DFT results

Q: What does PBEsol ΔSCF on r²SCAN geometries give for a Li dopant on a Zn site adjacent to a Li dopant on a Zn site in sphalerite ZnSe (charge 0, atom: Li with 4 Se at 2.37 to 2.52 Å, part of the defect) (remark: such values missed their lab check, which had only other elements)?
A: The ΔE$_{B}$(Li 1s) relative to Li_Zn (q = -1) is 0.66 eV.

Q: What does DFT (r2SCAN) give for near-interface N vacancy in Al$_{2}$SiO$_{5}$/GaN(0001) (1.5 Å from the Al$_{2}$SiO$_{5}$/Ga-face GaN(0001) interface (interface 1), on the GaN side) (remark: one site in one model; one charge is only metastable; the defect moves or rebonds away from this site; the same calculation in HSE06 missed its lab check)?
A: The trap energy E$_{T}$ − E$_{V}$ for the +1/0 transition, with respect to the GaN valence band is 2.75 eV and the trap energy E$_{T}$ − E$_{V}$ for the +1/-1 transition, with respect to the GaN valence band is 2.47 eV.